Simulation summary

Formula & System & Theory & Remark & Result \\
\hline
TiN(111) with a mixed O/OH termination (O:OH = 2:1) filling all sites of the next N layer & surface Ti atom (bonded to 3 O, and to 2 O of the adsorbate; 0.9 Å above the adsorbate-free surface's top heavy atom; one of 2 alike) beside intact adsorbed RuO4, 1.08 nm⁻² coverage & r2SCAN ΔSCF on r2SCAN+rVV10 geometries & its lab check passed, but had no case like this; an idealized termination; partly dissociated, with a bond stretched by over 18%; a bond of the surface opens & Ti 2p3/2 relative binding energy (substrate line set to zero) 1.12 eV; Ti 2p3/2 CLS in the initial-state approximation, relative to the substrate peak 1.00 eV; final-state contribution to the Ti 2p3/2 core-level shift relative to the substrate peak 0.12 eV \\
chlorinated rutile TiO2(110), with 2.6 terminal Cl and 2.6 bridging Cl per nm² & surface Ti atom (bonded to 6 O; 2.3 Å below the surface's top heavy atom) & PBEsol ΔSCF on r2SCAN+rVV10 geometries & its lab check passed, but had no case like this; the substrate's Ti line converged slowly; less sure for a transition metal in a compound & Ti 2p3/2 relative binding energy (substrate line set to zero) -0.38 eV \\
clean C54 TiSi$_2$(001) surface & surface Ti atom (bonded to 8 Si, and to Cl of the adsorbate; 0.1 Å above the adsorbate-free surface's top heavy atom; one of 2 alike) beside intact adsorbed TaCl5, 0.64 nm⁻² coverage & r2SCAN ΔSCF on r2SCAN+rVV10 geometries & its lab check passed, but had no case like this; the thin slab distorts; the surface is metastable, as it has a lower form; at best metastable, as a reacted form is lower & Ti 2p3/2 relative binding energy (substrate line set to zero) 0.72 eV; Ti 2p3/2 CLS in the initial-state approximation, relative to the substrate peak 1.06 eV; final-state contribution to the Ti 2p3/2 core-level shift relative to the substrate peak -0.34 eV \\